Simulation summary

Q: What does PBEsol on rescaled r²SCAN geometries give for cleavage on the (100) plane of KTaO3 (Pm-3m) (cubic perovskite structure, cut between atomic planes 2.00 Å apart, with K and O outermost on one side and Ta and O on the other) (remark: not checked against measurements)?
A: The rigid-block cohesive strength estimated at the separation of maximum traction in r2SCAN is 27.1 GPa.

Q: What does r²SCAN give for decohesion between adjacent (0001) planes in rhombohedral germanium telluride (GeTe) (R3m, no. 160) (polar rhombohedral structure, cut between atomic planes 2.24 Å apart, with Ge outermost on one side and Te on the other) (remark: not checked against measurements)?
A: The ideal cleavage strength (rigid separation) is 2.63 GPa and the crack opening at the maximum of the traction–separation curve is 0.6 Å.

Task: estimate the PBEsol on rescaled r²SCAN geometries result for decohesion between adjacent (0001) planes in hexagonal silicon carbide (SiC) (P6₃mc, no. 186) (wurtzite structure, cut between atomic planes 1.90 Å apart, with Si outermost on one side and C on the other) (remark: not checked against measurements).
Answer: rigid-block cohesive strength estimated at the separation of maximum traction in r2SCAN 55.8 GPa